When the Cu(100) slab with a single Cl-for-Cu substitution at 1.8 Å depth is calculated with BEEF-vdW on rescaled rev-vdW-DF2 geometries (remark: the same calculation in rev-vdW-DF2 missed its lab check on pure metals; metastable, as the impurity lies over 1 eV lower away from the site), the substitution energy of Cl for Cu (Cl referenced to gas-phase HCl minus ½ H2, Cu to solid Cu) is 2.23 eV and the segregation energy E_seg with respect to the same type of site at a depth of 5.4 Å (negative if this site is favoured) is 0.08 eV. When the Ir(111) slab with a single Co-for-Ir substitution at 2.2 Å depth is calculated with r2SCAN+rVV10 on rescaled rev-vdW-DF2 geometries (remark: the same calculation in rev-vdW-DF2 missed its lab check on pure metals; its moment differs between functionals, so its structure may too), the formation energy of substitutional Co with respect to elemental solid Ir and ferromagnetic bulk Co is -0.18 eV and the segregation energy E_seg with respect to the same type of site at a depth of 4.4 Å (negative if this site is favoured) is -0.39 eV. We ran BEEF-vdW on rescaled rev-vdW-DF2 geometries on one carbon atom incorporated on the nickel sublattice of NiSi at 0.3 Å below the Ni/Si-terminated (111) face (unit cell with b < a < c, C leaves the site during geometry optimization) (remark: the same calculation in rev-vdW-DF2 missed its lab check on pure metals) and found that its reaction energy for replacing one Ni with C, consuming CH4(g) and forming 2 H2(g) and ferromagnetic Ni(s) is 3.25 eV and its segregation energy E_seg with respect to the same type of site at a depth of 4.0 Å (negative if this site is favoured) is -0.90 eV. When In in place of one Ir atom 0.6 Å below the Si-terminated IrSi(011) surface (axes b < a < c, In relaxes off the site) is calculated with r2SCAN+rVV10 on rescaled rev-vdW-DF2 geometries (remark: the same calculation in rev-vdW-DF2 missed its lab check on pure metals), the substitutional impurity formation energy (μ_In set by gaseous InH3 minus 3/2 H2, μ_Ir by bulk solid Ir) is -1.60 eV. We ran BEEF-vdW on rescaled rev-vdW-DF2 geometries on Ru/Si-terminated RuSi(110) (CsCl structure) with one Si atom at a depth of 2.1 Å replaced by B (remark: the same calculation in rev-vdW-DF2 missed its lab check on pure metals) and found that its substitutional impurity formation energy (μ_B set by gaseous BH3 minus 3/2 H2, μ_Si by bulk solid Si) is 0.76 eV and its segregation energy E_seg with respect to the same type of site at a depth of 4.2 Å (negative if this site is favoured) is -0.05 eV. When Al in place of one Mo atom 3.1 Å below the Si-terminated tetragonal MoSi2(112) surface is calculated with RPBE on rescaled rev-vdW-DF2 geometries (remark: the same calculation in rev-vdW-DF2 missed its lab check on pure metals), the Al_Mo defect formation energy with chemical potentials from solid Al and solid Mo is 2.50 eV and the segregation energy E_seg with respect to the same type of site at a depth of 5.0 Å (negative if this site is favoured) is -0.28 eV. When one phosphorus atom incorporated on the titanium sublattice of C54-type TiSi2 at 1.0 Å below the silicon-terminated (111) face (a < b < c setting, P relaxes off-site) is calculated with BEEF-vdW on rescaled rev-vdW-DF2 geometries (remark: the same calculation in rev-vdW-DF2 missed its lab check on pure metals; the clean surface is partly reconstructed; metastable, as the impurity lies lower away from the site), the substitutional impurity formation energy (μ_P set by gaseous PH3 minus 3/2 H2, μ_Ti by bulk solid Ti) is 1.90 eV and the segregation energy E_seg with respect to the same type of site at a depth of 4.7 Å (negative if this site is favoured) is -1.98 eV. We ran RPBE on rescaled rev-vdW-DF2 geometries on As in place of one Rh atom 4.3 Å below the Rh(111) surface (remark: the same calculation in rev-vdW-DF2 missed its lab check on pure metals) and found that its substitutional impurity formation energy (μ_As set by gaseous AsH3 minus 3/2 H2, μ_Rh by bulk solid Rh) is -0.33 eV. We ran rev-vdW-DF2 on the O_Ta defect 1.3 Å beneath the Al-terminated (110) surface of Al3Ta (relaxed O position: off-site) (remark: this method missed its lab check on pure metals; metastable, as the impurity lies lower away from the site) and found that its substitution energy ΔE_sub (O reservoir: H2O gas minus H2, Ta reservoir: solid Ta) is 0.36 eV and its segregation energy E_seg with respect to the same type of site at a depth of 4.0 Å (negative if this site is favoured) is -0.21 eV. When tantalum substituted for one titanium atom lying 4.2 Å beneath the aluminum-terminated (110) surface of gamma TiAl (planes indexed using the cell with four atoms) is calculated with rev-vdW-DF2 (remark: this method missed its lab check on pure metals), the Ta_Ti defect formation energy with chemical potentials from solid Ta and solid Ti is 0.32 eV. We ran BEEF-vdW on rescaled rev-vdW-DF2 geometries on one sulfur atom incorporated on the aluminum sublattice of IrAl at 2.2 Å below the Al/Ir-terminated (110) face (remark: the same calculation in rev-vdW-DF2 missed its lab check on pure metals) and found that its substitution energy ΔE_sub (S reservoir: H2S gas minus H2, Al reservoir: solid Al) is 3.61 eV and its segregation energy E_seg with respect to the same type of site at a depth of 4.4 Å (negative if this site is favoured) is -0.77 eV. We ran rev-vdW-DF2 on one silver atom incorporated on the aluminum sublattice of CoAl at 4.1 Å below the Al/Co-terminated (110) face (remark: this method missed its lab check on pure metals) and found that its Ag_Al defect formation energy with chemical potentials from solid Ag and solid Al is 2.88 eV. When Mn in place of one Mo atom 4.4 Å below the Mo(110) surface is calculated with rev-vdW-DF2 (remark: this method missed its lab check on pure metals), the ΔE_subst with atomic Mn(g) as source and Mo(s) as sink is -3.39 eV. We ran rev-vdW-DF2 on W-doped stepped Ru(10-15) (one dopant atom on the Ru site 3.9 Å below the surface) (remark: this method missed its lab check on pure metals) and found that its W_Ru defect formation energy with chemical potentials from solid W and solid Ru is -0.35 eV. We ran rev-vdW-DF2 on the F_Si defect 1.9 Å beneath the Co/Si-terminated (110) surface of CoSi2 (remark: this method missed its lab check on pure metals; metastable, as the impurity lies over 1 eV lower away from the site) and found that its substitution energy of F for Si (F referenced to gas-phase HF minus ½ H2, Si to solid Si) is 3.18 eV and its segregation energy E_seg with respect to the same type of site at a depth of 3.8 Å (negative if this site is favoured) is 0.36 eV. When Mg in place of one Si atom 3.1 Å below the Ni-terminated δ-Ni2Si(100) surface (axes b < a < c) is calculated with r2SCAN+rVV10 on rescaled rev-vdW-DF2 geometries (remark: the same calculation in rev-vdW-DF2 missed its lab check on pure metals; the clean slab may be magnetic), the Mg_Si defect formation energy with chemical potentials from solid Mg and solid Si is 1.76 eV. We ran RPBE on rescaled rev-vdW-DF2 geometries on H-substituted θ-CuAl2(001) (Al-terminated, one Al → H, site depth 4.7 Å) (H sits at the side of the vacancy, whose formation is included) (remark: the same calculation in rev-vdW-DF2 missed its lab check on pure metals) and found that its substitution energy (H taken from gaseous ½ H2, Al returned to solid Al) is 1.41 eV. We ran RPBE on rescaled rev-vdW-DF2 geometries on Cu in place of one W atom 1.5 Å below the W(100) surface (remark: the same calculation in rev-vdW-DF2 missed its lab check on pure metals) and found that its Cu_W defect formation energy with chemical potentials from solid Cu and solid W is 1.45 eV and its segregation energy E_seg with respect to the same type of site at a depth of 4.6 Å (negative if this site is favoured) is -0.18 eV. When Si-terminated ZrSi2(021) with one Zr atom replaced by Si at a depth of 4.3 Å (axes c < a < b) is calculated with BEEF-vdW on rescaled rev-vdW-DF2 geometries (remark: the same calculation in rev-vdW-DF2 missed its lab check on pure metals), the Si_Zr defect formation energy with chemical potentials from solid Si and solid Zr is 4.69 eV. We ran r2SCAN+rVV10 on rescaled rev-vdW-DF2 geometries on Zn in place of one Si atom 1.9 Å below the Si-terminated NbSi2(10-12) surface (remark: the same calculation in rev-vdW-DF2 missed its lab check on pure metals) and found that its Zn_Si defect formation energy with chemical potentials from solid Zn and solid Si is 1.38 eV and its segregation energy E_seg with respect to the same type of site at a depth of 4.1 Å (negative if this site is favoured) is 0.24 eV. We ran BEEF-vdW on rescaled rev-vdW-DF2 geometries on In in place of one Co atom 3.0 Å below the Co/Si-terminated CoSi(100) surface (remark: the same calculation in rev-vdW-DF2 missed its lab check on pure metals; the clean slab may be magnetic; metastable, as a structure with a displaced host atom lies over 1 eV lower) and found that its substitutional formation energy E_f (μ_In from gaseous InH3 minus 3/2 H2, μ_Co from ferromagnetic solid Co) is 1.80 eV. We ran RPBE on rescaled rev-vdW-DF2 geometries on one fluorine atom incorporated on the aluminum sublattice of RhAl at 2.2 Å below the Al/Rh-terminated (110) face (relaxed F position: off-site) (remark: the same calculation in rev-vdW-DF2 missed its lab check on pure metals) and found that its substitution energy of F for Al (F referenced to gas-phase HF minus ½ H2, Al to solid Al) is 5.28 eV and its segregation energy E_seg with respect to the same type of site at a depth of 4.3 Å (negative if this site is favoured) is 0.09 eV. We ran rev-vdW-DF2 on Ge in place of one Sc atom 0.2 Å below the Al/Sc-terminated Al3Sc(111) surface (remark: this method missed its lab check on pure metals) and found that its Ge_Sc defect formation energy with chemical potentials from solid Ge and solid Sc is 1.93 eV and its segregation energy E_seg with respect to the same type of site at a depth of 4.9 Å (negative if this site is favoured) is -1.04 eV. We ran RPBE on rescaled rev-vdW-DF2 geometries on Ga in place of one Ru atom in the top plane of the Al/Ru-terminated RuAl(110) surface (remark: the same calculation in rev-vdW-DF2 missed its lab check on pure metals) and found that its substitutional impurity formation energy (μ_Ga set by gaseous GaH3 minus 3/2 H2, μ_Ru by bulk solid Ru) is -2.00 eV and its segregation energy E_seg with respect to the same type of site at a depth of 4.2 Å (negative if this site is favoured) is -1.44 eV.